Simulation summary

Within GGA-PBEsol, S (P3$_2$21, trigonal) is found to have a calculated minimum vertical band gap of 2.117 eV.

WRu (P4/mmm) was studied in GGA-PBEsol, where its volume per atom equals 14.5 Å3/atom.

Within MACE-MPA-0 (machine-learned potential), hafnium silicide (HfSi$_2$) (Immm, orthorhombic) (remark: doubtful: it relaxed to a cell whose proportions differ from the given one's by over 8%) is found to have a K$_0$ of 131 GPa.

yttrium scandium indium nitride (Y$_4$Sc$_3$InN$_8$) (P2/m, monoclinic) was studied in GGA-PBEsol, where its direction-averaged hole mass m$_h$ (harmonic mean) equals 0.425 m_e.